| Formula | Space group | System | Theory | Computed absorption onset offset E_onset − E_g [eV] | 275 nm refractive index | Double refraction for 275 nm light |
|---|---|---|---|---|---|---|
| Y2Pt2O7 (yttrium platinum oxide) | Fd-3m, cubic | gap: HSE06, wavelength: 275, thickness: 500 | an independent-particle absorption spectrum (r2SCAN, shifted to HSE06's gap) | 0.58 | 3.12 | 0.000 |